First-principles data

| formula | symmetry | functional | bulk modulus (Reuss bound) at 300 K calculated with r²SCAN [GPa] |
|---|---|---|---|
| Ca6SnO8 | Fm-3m | r2SCAN, Reuss's bound at 300 K | 103.2 |
| SrBi<sub>2</sub>O<sub>6</sub> | #162 | r2SCAN, Reuss's bound at 300 K | 70.7 |